Computed values

crystal	space group	system	theory	remark	migration volume (positive if pressure raises the barrier) [Å³]
4H-SiC	P63mc	Fe migration by the interstitial mechanism, path: the lowest for long-range travel within one plane, charge 0	HSE	a rival form or path lies close; not checked against measurements	5.2